With r²SCAN+SOC, we obtain for a (100)-oriented surface of Au4Si (C2221) (slab thickness = 11.7 Å) a work function of 4.90 eV.